First-principles data

MoRe3S5Se3 (Pm) by PBE+D3(BJ) => average distance between Mo and its 6 nearest neighbours 2.460 Å, average distance between Re and its 6 nearest neighbours 2.456 Å